Simulation summary

| Compound | Symmetry | System | Theory | Remark | Work function [eV] |
|---|---|---|---|---|---|
| (11-20) Ru5Ni3 surface | #156 | 6.6 Å thick film | r2SCAN | - | 4.47 |
| HfTaSe2Te2 | #10 | 2D form, 2 layers thick | HSEsol | doubtful | 4.71 |
| (110) TiMoN surface | #109 | 5.9 Å thick film | PBEsol | - | 3.60 |
| YZrAs | - | thin film exposing the (100) face, roughly 8 angstroms thick, using the ordered phase's crystallographic axes | PBEsol | - | 3.57 |
| (11-20) La2PtPd surface | #166 | 8.4 Å thick film | rMS-RPBEl | - | 3.00 |
| (100) Co2Pt surface | #12 | 7.7 Å thick film | HSEsol | - | 4.58 |
| (001) TaRh2 surface | #141 | 6.0 Å thick film | LDA | - | 5.04 |
| (0001) MgPd4Sn2 surface | #166 | 7.2 Å thick film | r2SCAN+SOC | - | 4.29 |